Calculated properties

formula & case & method & remark & result \\
\hline
Si₀.₅Ge₀.₅(100)-(2×1), with one H on each dimer atom & etch step (*Ge)(*GeH)(*Si)SiH + H2O(g) → (*Ge)(*GeH)(*Si)Si(OH) + H2(g) (H2O replacing H), at a site where one Si atom starts bonded to H at 1.49, Si at 2.36, Ge at 2.40, Ge at 2.45 Å, 1.22 nm² cell & transition-state theory on rev-vdW-DF2//r2SCAN+rVV10 & r2SCAN+rVV10 missed its lab check on barriers; one random arrangement of the alloy & lg(r/s⁻¹) per free surface site at 25 °C, starting from the gas at a pressure of 1 Torr -18.0; lg(r/s⁻¹) per free surface site at 250 °C, starting from the gas at a pressure of 1 Torr -9.1; lg(r/s⁻¹) per free surface site at 600 °C, starting from the gas at a pressure of 1 Torr -4.2; common logarithm of the elementary-step rate constant in s⁻¹ at 25 °C, referenced to the adsorbed state -11.4; common logarithm of the elementary-step rate constant in s⁻¹ at 250 °C, referenced to the adsorbed state -1.5 \\
reaction Rh(CH2CHCHCH2)(Cp)* + O* → Rh(CH2CHCCH2)(Cp)* + OH* on Rh(211) & - & harmonic transition-state theory on optB88-vdW//rev-vdW-DF2 & the same calculation in rev-vdW-DF2 missed its lab check on barriers & log10 of the forward rate constant in site⁻¹ s⁻¹ at 200 °C and unit coverages -0.2; log10 of the forward rate constant in site⁻¹ s⁻¹ at 300 °C and unit coverages 2.0; log10 of the forward rate constant in site⁻¹ s⁻¹ at 400 °C and unit coverages 3.5; log10(k_rev/s⁻¹) at 300 °C, per site at unit coverages -4.3 \\